{"compound": "alpha-Ga2O3", "space_group": "R-3c", "system": "interstitial Cu, charge +1", "method": "r2SCAN", "remark": "rough, as an atom is too loosely held to be harmonic", "stretching force constant between Cu and O (the 6 nearest O) [eV/Å²]": 3.1, "stretching force constant between Cu and Ga (the 2 nearest Ga) [eV/Å²]": 8.2}
{"compound": "α-quartz SiO2", "space_group": "P3221", "system": "N on O's site next to Zr on Si's site, charge +2, spin 1/2, about C1 symmetry, nucleus: Si with 4 O at 1.58 to 1.74 Å, 2.74 Å from the atom with the most spin", "method": "HSE06", "net spin on the atom (in its Voronoi cell) [electrons]": 0.003, "net s spin on the atom (in its PAW sphere) [electrons]": -0.001, "net p spin on the atom (in its PAW sphere) [electrons]": -0.001, "net d spin on the atom (in its PAW sphere) [electrons]": 0.002}
{"compound": "a 3-atom Nb cluster on β-Si3N4(10-10) with 4.5 NH2 and 4.5 NH per nm²", "system": "unreacted with the surface", "method": "r2SCAN+rVV10", "remark": "this method missed its lab check; may include a change of the surface itself; rests on an intact structure that is metastable against reacting with the surface; the flat form isn't level", "energy of the heaped or upright form less the flat-lying form [eV]": 0.46}
{"compound": "hydroxylated m-HfO2(001) at a bridging OH coverage of 7.6 nm⁻²", "system": "F atom (bonded to Hf of the surface; F-surface Hf 1.99 Å) of reacted NF3 (split into NO (with O from the slab, on O) and 3 × F (on Hf)), θ = 0.95 nm⁻²", "method": "r2SCAN+rVV10", "remark": "other products may be lower", "height above the adsorbate-free surface's top heavy atom [Å]": 0.7}
{"compound": "the reaction Mo(PF3)6* → Mo(PF3)5* + PF3* on Mo(110) precovered with 6.8 NH per nm²", "system": "1.75 nm² cell", "method": "RPBE//rev-vdW-DF2", "remark": "only an estimate, as no saddle converged", "energy of the transition state relative to the gas-phase reactant [eV]": 2.09}
{"compound": "a 5-atom Rh cluster on bare monoclinic ZrO2(-111)", "system": "unreacted with the surface", "method": "r2SCAN+rVV10", "remark": "this method missed its lab check", "energy of the heaped or upright form less the flat-lying form [eV]": -1.08}
{"compound": "CH2CHCHCH(ads) → CHCHCHCH(ads) + H(ads) on Al-terminated Ni2Al3(10-11)", "method": "harmonic transition-state theory on rev-vdW-DF2", "remark": "this method missed its lab check on barriers", "log10 of the forward rate constant in s⁻¹ (200 °C)": 0.1, "log10 of the forward rate constant in s⁻¹ (300 °C)": 2.5, "log10 of the forward rate constant in s⁻¹ (400 °C)": 4.2, "log10 of the backward rate constant in s⁻¹ (300 °C, per site at unit coverages)": 4.0}
{"compound": "the gas-phase protolysis Mo(NH2)Cl4 + NH3 → Mo(NH2)2Cl3 + HCl", "method": "r2SCAN-D4//ωB97X-D3(BJ)", "remark": "the same calculation in ωB97M-V missed its lab check on transition metals' reaction enthalpies", "reaction enthalpy at 298 K [kJ/mol]": 21.9}
{"compound": "amorphous InGaZnO4 with 6.9 OH groups/nm²", "system": "surface O atom (bonded to Ga and In, and to Sn of the adsorbate; 0.4 Å below the adsorbate-free surface's top heavy atom) beside the adsorbed product of the step O-H* + O-Sn(NMe2)3* → (O)2Sn(NMe2)2* + HNMe2 (earlier: Sn(NMe2)4 binds at O-H and loses NMe2 as HNMe2), θ = 0.86 nm⁻²", "method": "PBEsol ΔSCF on r2SCAN+rVV10 geometries", "remark": "its lab check passed, but had no case like this; one small patch, and a learned potential made the glass; the surface is metastable, as it has a lower form; the product may have lower forms", "core-level O 1s binding energy (from the vacuum level of the adsorbate-free surface, calibrated to one measured line) [eV]": 535.17, "core-level O 1s binding-energy shift (relative to the substrate's own line) [eV]": 0.52}
{"compound": "Ta-doped β-Ga2O3 (C2/m, 4.17% of Ga sites substituted, 1.6×10²¹ cm⁻³)", "system": "uncharged dopants in a regular array, each next to 6 oxygen atoms, r2SCAN lattice as before doping, mirror-only site symmetry, SOC ignored", "method": "r2SCAN", "remark": "the same calculation in HSE06 missed its lab check", "rise of the absorption edge (undoped host with as many electrons in rigid bands) [eV]": 1.370, "optical effective mass (undoped host with as many electrons in rigid bands) [m_e]": 0.485, "unscreened plasma energy (undoped host with as many electrons in rigid bands) [eV]": 2.12}
{"compound": "(20-21)[1-210] symmetric tilt grain boundary of hcp Hf", "method": "PBEsol + SOC + Landauer transport", "remark": "the same calculation in r2SCAN missed its lab check", "specific resistance [fΩ m²]": 1.94, "mean electron reflection probability [%]": 49.5, "Landauer conductance per area [×10¹⁵ S/m²]": 0.2550}
{"compound": "free-standing (001) slab of polar orthorhombic (Pca21) HfO2 with 6 cation layers", "system": "bulk P ∥ c, 1×2 cell, 2 × [OH⁻(ads) on the +P face, H⁺(ads) on the −P face] + 1 Mg_Hf + 1 V_O per 52 Å² cell, central layers doped", "method": "r2SCAN+rVV10", "remark": "not checked against measurements; the doped film is only metastable; includes a lasting rearrangement of the host; sensitive to the arrangement of H; the k-mesh can miss a band edge", "ionisation energy (polarization's negative face) [eV]": 6.90, "electron affinity (polarization's positive face) [eV]": 2.36, "electron affinity (polarization's negative face) [eV]": 2.61}